Crystal & System & Functional & Remark & Polar displacement at the film center normalized to the bulk value (along the bulk polar direction) [%] & Magnitude of the in-plane relative cation–anion displacement in the middle of the slab [Å] & out-of-plane cation displacement relative to the anions at the slab centre (towards the positive face) [Å] \\
\hline
a free-standing (001) film of 6 cation layers cut from polar orthorhombic (Pca21) Hf0.5Zr0.5O2 & polar axis c, Hf and Zr in alternate planes, with 1 × (F⁻ added on the positive face and H⁺ added on the negative face) per 26 Å² cell & r2SCAN+rVV10 & not checked against measurements & 110 & 0.012 & 0.318 \\
Pca2_1 HfO2 (111) slab in vacuum (5 cation layers) & polar c axis, coverage of 3 H2O per 45 Å² on each face & r2SCAN+rVV10 & not checked against measurements & 73 & 0.213 & 0.064 \\